Computed values

Pt6SbS11 [P2/m]; r²SCAN; density: 7.17 g/cm³; energy above competing phases: 33 meV/atom; cohesive energy: 4.26 eV/atom
monoclinic La7 Ni4 S8 Se8 Sr1 [Cm]; r²SCAN; density: 5.68 g/cm³; cohesive energy: 5.08 eV/atom; states at Fermi level: 0.109 per eV per atom
MgVO2 [P4/mmm]; r²SCAN+U; density: 4.56 g/cm³
tetragonal P1 Si1 Zr1 [P4/nmm]; r²SCAN; density: 4.84 g/cm³; energy above competing phases: 167 meV/atom; cohesive energy: 5.45 eV/atom; states at Fermi level: 0.28 per eV per atom
tetragonal Ba1 Ir1 Os1 P2 [I$\bar{4}$m2]; r²SCAN; density: 9.58 g/cm³; energy above competing phases: -26 meV/atom; cohesive energy: 5.75 eV/atom; states at Fermi level: 0.34 per eV per atom
tetragonal Cd4 O5 Tl1 [I4/m]; GGA-PBEsol; density: 9.05 g/cm³; energy above competing phases: 33 meV/atom; states at Fermi level: 0.08 per eV per atom
rhombohedral O3 Si1 V1 [R$\bar{3}$]; r²SCAN+U; density: 4.61 g/cm³; energy above competing phases: 110 meV/atom
tetragonal B2 Nb2 Re1 [P4/mbm]; GGA-PBEsol; density: 11.07 g/cm³; energy above competing phases: -27 meV/atom; states at Fermi level: 0.36 per eV per atom
Ti2CuZn [Fm-3m]; r²SCAN; density: 6.24 g/cm³; energy above competing phases: 60 meV/atom; cohesive energy: 3.82 eV/atom; states at Fermi level: 0.79 per eV per atom
orthorhombic O4 Ti1 V1 [Cmmm]; r²SCAN; density: 4.46 g/cm³; cohesive energy: 6.39 eV/atom; states at Fermi level: 0.078 per eV per atom
monoclinic B3 Cs1 Se5 [P2$_1$/c]; r²SCAN; density: 4.41 g/cm³; energy above competing phases: 27 meV/atom; cohesive energy: 4.02 eV/atom
hexagonal C3 Si1 Ti3 [P6$_3$mc]; r²SCAN; density: 4.43 g/cm³; cohesive energy: 6.69 eV/atom; states at Fermi level: 0.367 per eV per atom